r2SCAN predicts that Ag on the Zn site in ZnSe (zinc selenide) (charge -1, atom: Zn with 4 Se at 2.40 to 2.47 Å, 4.0 Å from the defect) has a ground-state partial charge on zinc from Bader analysis of 0.80 e and a Δq_Bader(Zn) relative to the pristine bulk of 0.00 e.
r²SCAN with half a core hole gives an O atom (neighbours Zn at 1.92 Å (which has 4 O), Zn at 1.94 Å (4 O), Zn at 1.97 Å (5 O), Zn at 1.98 Å (4 O)) in amorphous oxide with a metal composition of In:Ga:Zn = 2:1:3 (pristine structure from quench run 7, 1 eV line broadening, absolute energy scale set by the measured peak of ZnO) (remark: such values missed their lab check; a learned potential made the glass) an O K-edge absorption threshold (taken at a cross-section of 0.25 Mb) of 531.87 eV, an intensity-weighted mean energy of the O K-edge absorption (528–548 eV) of 539.32 eV, an energy of the 1st of 3 peaks in the oxygen K-edge X-ray absorption spectrum of 534.1 eV, an O K-edge NEXAFS peak energy (2nd peak out of 3) of 537.7 eV and an O K-edge XAS peak energy E_peak (3rd of 3) of 539.9 eV.
r2SCAN predicts that Pb-substituted 3C-SiC (F-43m) at a doping level of 1.5×10²¹ atoms/cm³ (3.12% of C lattice positions) (periodically repeated neutral dopants, lattice constants fixed at the undoped r2SCAN values, no SOC) (remark: not checked against measurements; the valence band edge is ill-defined) has a dopant-induced energy shift of the lowest-lying state split from the valence-band edge of -0.318 eV, a spectral weight (SW) of the lowest of the levels split from the top of the valence band of 74 %, an energy of the second-lowest VBM-derived level in the doped crystal relative to the undoped VBM of 1.208 eV and a spectral weight of the second-lowest VBM-derived level of 21 %.
harmonic transition-state theory on r²SCAN+rVV10//rev-vdW-DF2 gives the reaction Ir(EtCp)(CO)2* → Ir(cyclo[C(CHCH3)CHCHCHCH])(CO)2* + H* on Ir(111) precovered with 1.9 (EtCp) per nm² (slab cell with a surface area of 1.61 nm²) (remark: the same calculation in rev-vdW-DF2 missed its lab check on clean surfaces' barriers; an adsorbate's ring lies on the surface, and has nearly left its metal; may be too fast, as any rise to the separated fragments isn't counted) a log10 of the rate constant of the forward reaction in s⁻¹ at 200 °C of 8.9, a log10 of the rate constant of the forward reaction in s⁻¹ at 300 °C of 9.7 and a log10 of the rate constant of the forward reaction in s⁻¹ at 400 °C of 10.2.
r2SCAN predicts that a complex of S on the O site and N on the O site in ZnO (zinc oxide) (charge -1, C1 symmetry, local vibrational mode: the 3rd highest of 4) (remark: its lab check passed, but had no case like this) has a harmonic ¹⁴N → ¹⁵N isotope shift for the defect N atom of -17.0 1/cm.
rev-vdW-DF2 predicts that an ordered monolayer of the carboxylic acid C13H10O2 (R-COOH → RCOO* + ½ H2, R = biphenyl-4-yl) on pristine (111) facet of Pt (molecules packed at 4.28 per nm², 2 to a cell) has an average number of bonds formed with the substrate of 2 per molecule and a mean molecule–substrate oxygen–platinum bond distance of 2.11 Å.
PBEsol on r²SCAN geometries gives Be in an interstitial position in TaB₂ (tantalum diboride) (P6/mmm) (remark: not checked against measurements; it pushes an atom of B off its site) an E_sol(Be) vs. bulk Be of 4.98 eV.
DD-PBE0 on HSE06 geometries predicts that Tc on the Al site in corundum (aluminum oxide) (charge +1, spin 3/2, about C3 symmetry, nucleus: Al with 6 O at 1.85 to 1.98 Å, 3.52 Å from the atom with the most spin, mean of 3 alike) (remark: the isotropic part lacks core polarization) has an isotropic component of the aluminum-27 hyperfine interaction of 2.26 MHz and a ²⁷Al dipolar hyperfine coupling b (A∥ = a_iso + 2b) of 0.60 MHz.
RPBE ΔSCF on r²SCAN+rVV10 geometries predicts that an O atom (in CH3O; bonded to C, and to Ti of the surface) of reacted SiMe3(OMe) (split into C3H9Si (on Si and Ti) and CH3O (on Ti)) on bare C54-TiSi2(001) (coverage 0.64 per nm²) (remark: its lab check passed, but had no case like this; the thin slab distorts; the surface is metastable, as it has a lower form; other products may be lower) has an O 1s core-level binding energy relative to EF (calibrated against one experimental peak) of 531.05 eV.
r²SCAN+rVV10 predicts that layered hexagonal (held flat) Al0.75Sc0.25N with O on 6.25% of the anion sites and compensating vacancies on 2.08% of the cation sites (clamped to the wurtzite phase's (0001) plane at -2% biaxial strain, one quasi-random Al35Sc12N45O3 cell) has an effective coordination number of aluminum of 3.2, a mean bond length around Al of 1.793 Å, an effective coordination number of scandium of 4.1, a mean bond length around Sc of 2.002 Å, an effective coordination number of nitrogen of 3.2 and a mean bond length around N of 1.831 Å.
r²SCAN+rVV10 gives atomic N adsorbed on bare β-Si3N4(10-10) (coverage 0.76 per nm²) (remark: a bond of the surface opens) a min. d(N–Si), adsorbate N to surface Si of 1.75 Å.
LAK on r²SCAN geometries predicts that an O atom (bonded to 4 In; 3.52 Å from the defect) at interstitial H (charge -1; as a hydroxyl; nearest metals Zn at 2.2 Å, In at 2.5 Å, Zn at 2.5 Å, Zn at 2.6 Å and Zn at 2.7 Å) in amorphous In-Zn-O with In:Zn = 1:2 (remark: such values missed their lab check; a learned potential made the glass; it may ionize in a larger cell; metals trap two of the electrons, and in HSE06 such forms are almost never as stable as charge +1; includes a lasting rearrangement of the glass; the sign means little, as η is near 1) has a ¹⁷O quadrupole coupling C_Q (eQV_zz/h) of -1.58 MHz.
HSE06//r²SCAN+rVV10 gives bare In₀.₅Ga₀.₅As(110) following chlorine adsorption, 2.7 × 10¹⁴ cm⁻² Cl added (1.46 nm² slab cell) (remark: a rebuilt layer, which a real surface needn't reach; r2SCAN+rVV10 missed its lab check on level shifts; the alloy is an ordered stand-in) a valence band maximum of the slab's upper half relative to vacuum of -6.28 eV and a CBM of the slab's upper half vs. vacuum of -4.74 eV.
HISS predicts that Be on the Ga site in β-gallium(III) oxide (C2/m) (gallium site having 4 oxygen neighbours, mean distance 1.84 Å, excess of spin-up over spin-down worth 1 μB at charge 0 and 0 μB at charge -1) (remark: such values missed their lab check) has a vertical photoluminescence energy for electron capture at charge 0 of 1.72 eV and an E_abs for electron photoemission to the conduction band from q = -1 (vertical) of 5.23 eV.
RPBE//rev-vdW-DF2 predicts that CH₃CH₂OH* + O* → CH₃CH₂O* + OH* over Ru(0001) at an O precoverage of 9.8 per nm² (slab cell with a surface area of 1.02 nm²) (remark: not checked against measurements) has a reaction energy at infinite separation of the adsorbed species of 0.38 eV.
harmonic transition-state theory on rev-vdW-DF2 predicts that Si₃H₈* → SiH₃SiHSiH₃* + H* on Br-precovered, Si-terminated TaSi₂(10-12) (7.9 Br/nm²) (slab cell with a surface area of 1.53 nm²) (remark: this method missed its lab check on clean surfaces' barriers; the surface itself rearranges; an adsorbed state may be short-lived; it may split as it lands; the layer has a lower arrangement that the search missed; the layer rearranges into a higher form than its reference, and a lower one may exist; may include a further rebuilding of the surface; only an estimate, as no saddle converged) has a log10 of the rate constant of the forward reaction in s⁻¹ at 200 °C of -7.4, a log10 of the rate constant of the forward reaction in s⁻¹ at 300 °C of -4.2 and a log10 of the rate constant of the forward reaction in s⁻¹ at 400 °C of -1.8.